Within TPSS, SnTa₃ (Pm-3n) (-0.5% strain applied along the [111] axis) is found to have a density of states within about 0.2 eV of the Fermi level of 1.196 states/eV per atom.
Within LDA, Pt5Cd (P4/mmm) is found to have a density of states within about 0.2 eV of the Fermi level of 1.319 states/eV per atom.
Within HSE06, BiLa₂O₂ (I4/mmm) (ε_biax = +1.6% in the (001) plane, all other strains zero) is found to have a density of states within about 0.2 eV of the Fermi level of 0.132 states/eV per atom, an energy relative to the unstrained cell of 6.195 meV/atom and a mean in-plane stress, positive in tension of 2.533 GPa.
Within LDA, RuTi₄ (I4/m) (in the Zr₄Ru lattice) is found to have a density of states within about 0.2 eV of the Fermi level of 1.799 states/eV per atom.
AuZrCl₆ (P-1) ((010) in-plane biaxial strain of -1%) was studied in vdW-DF3-opt2, where its density of states within about 0.2 eV of the Fermi level equals 0.574 states/eV per atom, its energy relative to the unstrained cell equals 1.126 meV/atom and its mean in-plane stress, positive in tension equals -0.728 GPa.
AlGaCuNi (F-43m) was studied in GAM, where its density of states within about 0.2 eV of the Fermi level equals 0.233 states/eV per atom, its mean Fermi velocity equals 10.41 10⁵ m/s, its shear modulus (Hill average) equals 65.00 GPa, its Young's modulus (Hill average) equals 167.7 GPa, its elastic constant C11 equals 164.3 GPa and its elastic constant C12 equals 117.2 GPa.
Pd₂CaSb (R-3m) (in the SrPd₂Sb lattice) was studied in HSE06, where its density of states within about 0.2 eV of the Fermi level equals 0.356 states/eV per atom and its mean Fermi velocity equals 7.380 10⁵ m/s.
Within v2-sregTM, GaCuY₂ (P4/mmm) is found to have a density of states within about 0.2 eV of the Fermi level of 0.688 states/eV per atom and a mean Fermi velocity of 3.524 10⁵ m/s.
Within rev-vdW-DF2, Cu₃Mg₅ (Cmmm) (in the Mg₅Au₃ lattice) is found to have a density of states within about 0.2 eV of the Fermi level of 0.315 states/eV per atom.
Within rVV10, Hf3S2Se3Te (P3m1) (-0.8% biaxial strain in the (0001) plane) is found to have a density of states within about 0.2 eV of the Fermi level of 0.203 states/eV per atom, an energy relative to the unstrained cell of 1.219 meV/atom and a mean in-plane stress, positive in tension of -0.901 GPa.
IrNbW₂ (P4₂/mmc) was studied in PBEsol, where its density of states within about 0.2 eV of the Fermi level equals 1.111 states/eV per atom, its shear modulus (Hill average) equals 129.8 GPa, its Young's modulus (Hill average) equals 340.6 GPa, its elastic constant C11 equals 584.5 GPa, its elastic constant C12 equals 166.5 GPa and its elastic constant C13 equals 168.5 GPa.
Within r²SCAN, AlCo₂Mn (Fm-3m) ((111) in-plane biaxial strain of +2.4%) is found to have a density of states within about 0.2 eV of the Fermi level of 0.673 states/eV per atom, a mean Fermi velocity of 1.905 10⁵ m/s, a spin polarisation near the Fermi level of 10.30 %, a largest spin moment on one atom of 3.005 μB, an energy relative to the unstrained cell of 18.11 meV/atom and a mean in-plane stress, positive in tension of 9.963 GPa.
Within HSE06, PdRuZrSi₂ (I-4m2) is found to have a density of states within about 0.2 eV of the Fermi level of 0.324 states/eV per atom.
V2ZrS5Te (P3m1) was studied in rVV10, where its density of states within about 0.2 eV of the Fermi level equals 0.583 states/eV per atom, its spin polarisation near the Fermi level equals -36.64 %, its shear modulus (Hill average) equals 19.23 GPa, its Young's modulus (Hill average) equals 49.99 GPa, its elastic constant C11 equals 124.4 GPa and its elastic constant C12 equals 44.02 GPa.
SnTaZr₂ (Cmcm) was studied in PBEsol, where its density of states within about 0.2 eV of the Fermi level equals 0.835 states/eV per atom, its shear modulus (Hill average) equals 45.28 GPa, its Young's modulus (Hill average) equals 121.8 GPa, its Poisson's ratio (Hill average) equals 0.345, its longitudinal speed of sound in a polycrystal equals 4.412 km/s and its transverse speed of sound in a polycrystal equals 2.147 km/s.
InLa₂Si (Amm2) was studied in HSE12, where its density of states within about 0.2 eV of the Fermi level equals 0.736 states/eV per atom and its mean Fermi velocity equals 3.034 10⁵ m/s.
Within PBEsol, RuSi (Pnma) (on the lattice of PtSi) is found to have a density of states within about 0.2 eV of the Fermi level of 0.923 states/eV per atom.
Within OFR2, NbCoGa2 (P4/mmm) (on the lattice of VCoGa2) is found to have a density of states within about 0.2 eV of the Fermi level of 0.445 states/eV per atom, a mean Fermi velocity of 4.450 10⁵ m/s, a spin polarisation near the Fermi level of 25.95 % and a largest spin moment on one atom of 0.411 μB.
Within PBEsol, SrPt2ZnCd (I-4m2) is found to have a density of states within about 0.2 eV of the Fermi level of 0.390 states/eV per atom, a shear modulus (Hill average) of 22.83 GPa, a Young's modulus (Hill average) of 63.30 GPa, an elastic constant C11 of 109.2 GPa, an elastic constant C12 of 68.21 GPa and an elastic constant C13 of 92.33 GPa.
Within PBEsol, Au₄Pt₂Ba (I4/mmm) is found to have a density of states within about 0.2 eV of the Fermi level of 0.423 states/eV per atom, a shear modulus (Hill average) of 39.05 GPa, a Young's modulus (Hill average) of 107.2 GPa, an elastic constant C11 of 180.3 GPa, an elastic constant C12 of 140.8 GPa and an elastic constant C13 of 95.72 GPa.
Within LDA+SOC, NbVB8 (C2/m) (at 12 GPa) is found to have a density of states within about 0.2 eV of the Fermi level of 0.302 states/eV per atom.
Ag2AuZn3 (R-3m) was studied in LDA, where its density of states within about 0.2 eV of the Fermi level equals 0.277 states/eV per atom.
Within HSE06, Mo (Im-3m) (+0.8% biaxial strain in the (111) plane) is found to have a density of states within about 0.2 eV of the Fermi level of 0.446 states/eV per atom and a mean Fermi velocity of 9.599 10⁵ m/s.
Within r2SCAN+rVV10, TiCo2P2 (P-3m1) is found to have a density of states within about 0.2 eV of the Fermi level of 0.660 states/eV per atom.
PbGe₄C (I-4m2) (P = 3 GPa) was studied in PBEsol, where its density of states within about 0.2 eV of the Fermi level equals 0.303 states/eV per atom.
Nb₂TiSi₂C₅ (P3m1) was studied in LDA, where its density of states within about 0.2 eV of the Fermi level equals 0.368 states/eV per atom.
Within HSE06, Rh₅Ti (Cmmm) (P = 5 GPa) is found to have a density of states within about 0.2 eV of the Fermi level of 0.650 states/eV per atom.
CrTi₄C₄ (I4/m) was studied in r²SCAN, where its density of states within about 0.2 eV of the Fermi level equals 0.300 states/eV per atom, its spin polarisation near the Fermi level equals 7.65 % and its largest spin moment on one atom equals 2.450 μB.
Within r²SCAN, Hf3TiIn (Imm2) (+1% uniaxial strain along [100]) is found to have a density of states within about 0.2 eV of the Fermi level of 0.937 states/eV per atom, an energy relative to the unstrained cell of 0.400 meV/atom and a uniaxial stress, positive in tension of 0.630 GPa.
Cr₃N (P6₃22) ((0001) in-plane biaxial strain of -3%) was studied in LDA, where its density of states within about 0.2 eV of the Fermi level equals 0.900 states/eV per atom, its energy relative to the unstrained cell equals 29.61 meV/atom and its mean in-plane stress, positive in tension equals -16.69 GPa.
Ta₃Ti (P4/nmm) was studied in r²SCAN, where its density of states within about 0.2 eV of the Fermi level equals 1.554 states/eV per atom.
γ-Nb4N3 (I4/mmm) was studied in r2SCAN+D3(BJ)-ATM+SOC, where its density of states within about 0.2 eV of the Fermi level equals 0.361 states/eV per atom.